r2SCAN+rVV10 and r2SCAN predicts that InSeS (P21/c) has an effective LO phonon energy ħω_LO of 29 meV.

HSE06 with spin–orbit coupling gives free carriers (electrons) in rhombohedral Sr6CaHf(BO3)6 (R-3) a thermopower at 300 K for a doping level of 1e+18 cm⁻³ of -454 μV K⁻¹, a thermopower at 300 K for a doping level of 1e+19 cm⁻³ of -260 μV K⁻¹, a thermopower at 300 K for a doping level of 1e+20 cm⁻³ of -98 μV K⁻¹ and a thermopower at 300 K for a doping level of 1e+21 cm⁻³ of -48 μV K⁻¹.